compound & space group & theory & energy of formation [eV/atom] \\
\hline
SnCdF$_6$ & #148 & DFT-r2SCAN & -2.6 \\